First-principles data

We ran BEEF-vdW on intermetallic AgIn₅ (space group P-62m, hexagonal) and found that its density of states within about 0.2 eV of the Fermi level is 0.453 states/eV per atom.
When WTiSi₃C₅ (space group P3m1, trigonal) (uniaxially strained by -1.6% along [11-20]) is calculated with HSE (remark: doubtful: the cells may differ in a second way, such as a distortion that only some of them made, so their differences needn't come from the stated change), the density of states within about 0.2 eV of the Fermi level is 0.138 states/eV per atom, the energy relative to the unstrained cell is -0.635 meV/atom and the uniaxial stress, positive in tension is -4.198 GPa.
When intermetallic TaRuCo (space group P6₃/mmc, hexagonal) (at a pressure of 3 GPa) is calculated with GGA-PBEsol, the density of states within about 0.2 eV of the Fermi level is 0.652 states/eV per atom.
We ran HSE on lanthanum silicide (LaSi₃) (space group Pmmn, orthorhombic) and found that its density of states within about 0.2 eV of the Fermi level is 0.438 states/eV per atom.
When ordered W₀.₅Mo₀.₅Al (space group Pmmm, orthorhombic) is calculated with HSE, the density of states within about 0.2 eV of the Fermi level is 0.421 states/eV per atom.
We ran DFT-LDA on copper lead phosphide (CuPb₂P₃) (space group Imm2, orthorhombic) and found that its density of states within about 0.2 eV of the Fermi level is 0.186 states/eV per atom.
We ran HISS on NiSi2 (space group Fm-3m) (-0.75% biaxial strain in the (110) plane) and found that its density of states within about 0.2 eV of the Fermi level is 0.218 states/eV per atom, its mean Fermi velocity is 7.684 10⁵ m/s, its energy relative to the unstrained cell is 0.266 meV/atom and its mean in-plane stress, positive in tension is -1.409 GPa.
We ran r2SCAN+SOC on AuPdCuSn (space group I-4m2) and found that its density of states within about 0.2 eV of the Fermi level is 0.353 states/eV per atom and its mean Fermi velocity is 9.795 10⁵ m/s.
When Mo2Cu3Ag3 (space group Amm2) (on the lattice of Mo2Ru3Ag3) is calculated with r2SCAN+SOC, the density of states within about 0.2 eV of the Fermi level is 0.896 states/eV per atom.
When ordered LaTe₀.₅S₀.₅ (space group P6₃/mmc, hexagonal) is calculated with GGA-PBEsol, the density of states within about 0.2 eV of the Fermi level is 0.356 states/eV per atom, the shear modulus (Hill average) is 36.17 GPa, the Young's modulus (Hill average) is 93.14 GPa, the elastic constant C11 is 102.2 GPa, the elastic constant C12 is 49.56 GPa and the elastic constant C13 is 60.49 GPa.
When BaNi3Ga2 (space group P6/mmm) is calculated with HSE, the density of states within about 0.2 eV of the Fermi level is 0.369 states/eV per atom, the shear modulus (Hill average) is 38.39 GPa, the Young's modulus (Hill average) is 101.2 GPa, the elastic constant C11 is 126.8 GPa, the elastic constant C12 is 57.22 GPa and the elastic constant C13 is 80.86 GPa.
When Sn₃S₅Se (space group P3m1, trigonal) (constrained to the V₃S₅Se lattice) is calculated with DFT-LDA, the density of states within about 0.2 eV of the Fermi level is 0.368 states/eV per atom.
We ran optB88-vdW on intermetallic AuFe₂Zn (space group P4/mmm, tetragonal) and found that its density of states within about 0.2 eV of the Fermi level is 0.756 states/eV per atom, its mean Fermi velocity is 3.047 10⁵ m/s, its spin polarisation near the Fermi level is -65.59 % and its largest spin moment on one atom is 2.652 μB.
When intermetallic Y₃Rh₂Ag (space group P4/mmm, tetragonal) is calculated with rev-vdW-DF2, the density of states within about 0.2 eV of the Fermi level is 0.657 states/eV per atom.
When Y2N (space group R-3m) is calculated with HISS, the density of states within about 0.2 eV of the Fermi level is 0.674 states/eV per atom.
We ran GGA-PBEsol on titanium vanadium arsenide (TiVAs) (space group P4/nmm, tetragonal) and found that its density of states within about 0.2 eV of the Fermi level is 0.646 states/eV per atom, its shear modulus (Hill average) is 75.80 GPa, its Young's modulus (Hill average) is 190.8 GPa, its elastic constant C11 is 195.8 GPa, its elastic constant C12 is 100.5 GPa and its elastic constant C13 is 89.53 GPa.
When titanium cobalt germanide (TiCoGe) (space group P6₃/mmc, hexagonal) is calculated with GGA-PBEsol, the density of states within about 0.2 eV of the Fermi level is 0.822 states/eV per atom.
When InAl3N3P (space group Amm2) is calculated with vdW-DF2, the density of states within about 0.2 eV of the Fermi level is 0.082 states/eV per atom.
When intermetallic Ca₂AgAu (space group Amm2, orthorhombic) is calculated with DFT-LDA, the density of states within about 0.2 eV of the Fermi level is 0.584 states/eV per atom and the mean Fermi velocity is 5.090 10⁵ m/s.
When Y2Ir2In (space group Immm) (-1.5% biaxial strain in the (100) plane) is calculated with r²SCAN, the density of states within about 0.2 eV of the Fermi level is 0.642 states/eV per atom, the energy relative to the unstrained cell is 4.958 meV/atom and the mean in-plane stress, positive in tension is -2.587 GPa.
When Hf3TaC4 (space group P4/mmm) is calculated with MS1, the density of states within about 0.2 eV of the Fermi level is 0.181 states/eV per atom.
We ran HSE12 on ordered Sr₀.₅Ca₀.₅Mg₂SiSn (space group Amm2, orthorhombic) (constrained to the SrCaMg₄Ga₂Sn₂ lattice) and found that its density of states within about 0.2 eV of the Fermi level is 0.235 states/eV per atom.
We ran OFR2 on Ta2SiC (space group Immm) and found that its density of states within about 0.2 eV of the Fermi level is 0.281 states/eV per atom and its mean Fermi velocity is 5.306 10⁵ m/s.
When intermetallic Mg₂YPd₂ (space group I4/mmm, tetragonal) is calculated with HSE, the density of states within about 0.2 eV of the Fermi level is 0.435 states/eV per atom.
When TiRuCuSn (space group I-4m2) is calculated with DFT-LDA, the density of states within about 0.2 eV of the Fermi level is 0.991 states/eV per atom and the mean Fermi velocity is 1.735 10⁵ m/s.
When intermetallic LaPt₅Al₂ (space group I4/mmm, tetragonal) is calculated with SCAN, the density of states within about 0.2 eV of the Fermi level is 0.269 states/eV per atom.
We ran HSE on Ga₄N₃As (space group P3m1, trigonal) and found that its density of states within about 0.2 eV of the Fermi level is 0.052 states/eV per atom.
We ran r2SCAN+rVV10 on titanium carbide (Ti₃C) (space group Immm, orthorhombic) and found that its density of states within about 0.2 eV of the Fermi level is 0.864 states/eV per atom and its mean Fermi velocity is 2.519 10⁵ m/s.
We ran HISS on LaScSe2 (space group R3m) and found that its density of states within about 0.2 eV of the Fermi level is 0.240 states/eV per atom and its mean Fermi velocity is 3.369 10⁵ m/s.
We ran r²SCAN on titanium iron oxide (TiFeO₃) (space group Amm2, orthorhombic) (remark: doubtful: the run may have ended in a false, metastable or unconverged electronic or spin state) and found that its density of states within about 0.2 eV of the Fermi level is 0.378 states/eV per atom and its spin polarisation near the Fermi level is -95.93 %.
We ran HISS on zirconium niobium gallium nitride (Zr₃NbGa₂N₂) (space group P3m1, trigonal) (constrained to the Ti₃NbGa₂N₂ lattice) and found that its density of states within about 0.2 eV of the Fermi level is 0.308 states/eV per atom.
We ran r²SCAN on barium palladium aluminum silicide (BaPdAlSi₂) (space group I-4m2, tetragonal) (constrained to the CaPdAlSi₂ lattice) and found that its density of states within about 0.2 eV of the Fermi level is 0.240 states/eV per atom, its Drude plasma energy (mean over directions) is 4.287 eV, its Drude plasma energy (in the basal plane) is 4.697 eV, its Drude plasma energy (along c) is 3.319 eV, its resistivity times mean free path, ρλ (mean over directions) is 20.06 10⁻¹⁶ Ω m² and its resistivity times mean free path, ρλ (in the basal plane) is 17.70 10⁻¹⁶ Ω m².